Crystal & Space group & Case & Functional & Remark & Result \\
\hline
monoclinic HfO$_{2}$ & - & $\mathrm{Ti_{Hf}}$–$\mathrm{Mg_{Hf}}$ pair, total magnetization (μB): 1 for q = -1, 0 for q = -2 & DD-r2SCAN & one charge is never the lowest (negative U); such values missed their lab check & vertical emission energy if radiative (electron capture at charge -1) 3.54 eV \\
β-Si$_{3}$N$_{4}$ & - & $\mathrm{Vac_{N}}$–$\mathrm{C_{Si}}$ pair, on N bonded to 3 Si at 1.73 Å on average, magnetization 0 μB per cell at charge +3 and 1 μB per cell at charge +2 & HISS & one charge is never the lowest (negative U); such values missed their lab check & vertical emission energy if radiative (electron capture at charge +3) 2.92 eV; vertical photoionization energy (hole release from charge +3) 3.70 eV \\
α-Al$_{2}$O$_{3}$ & - & $\mathrm{As_{Al}}$ defect, total magnetization (μB): 1 for q = +1, 0 for q = 0 & DD-r2SCAN & one charge is never the lowest (negative U); such values missed their lab check & vertical emission energy if radiative (electron capture at charge +1) 3.85 eV; vertical photoionization energy (electron release from charge 0) 7.10 eV; vertical emission energy if radiative (hole capture at charge 0) 3.05 eV; vertical photoionization energy (hole release from charge +1) 6.30 eV \\
HfZrO4 & Pc & Mg on Hf's site next to interstitial H, net spin 1 μB at charge -2 and 0 μB at charge -3 & DFT-r2SCAN & one charge is never the lowest (negative U); the pair isn't bound at some charges; the host also self-traps holes; such energies were too low in their lab check & vertical emission energy if radiative (hole capture at charge -3) 0.44 eV \\
monoclinic ZrO$_{2}$ & - & $\mathrm{As_{O}}$ defect, O site surrounded by 3 Zr atoms averaging 2.09 Å away, m$_{tot}$(q = +5) = 0 μB, m$_{tot}$(q = +4) = 1 μB, q = +4 not in its ground-state configuration & DFT-HSE06 & it has rearranged away from the named sites; one charge is never the lowest (negative U); such energies were too low in their lab check & vertical emission energy if radiative (electron capture at charge +5) 1.30 eV; vertical photoionization energy (electron release from charge +4) 3.32 eV \\
4H-SiC & P6$_{3}$mc, No. 186 & $\mathrm{Vac_{Si}}$–$\mathrm{Cl_{C}}$ pair, on a hexagonal Si lattice site and a quasi-cubic C lattice site, total spin moment 1 μB in the +2 charge state and 2 μB in the +1 charge state & DD-r2SCAN & the spin is unsure; may be a broken-symmetry spin state; such values missed their lab check & vertical emission energy if radiative (electron capture at charge +2) 2.15 eV; vertical photoionization energy (electron release from charge +1) 2.79 eV; vertical emission energy if radiative (hole capture at charge +1) 0.71 eV; vertical photoionization energy (hole release from charge +2) 1.36 eV \\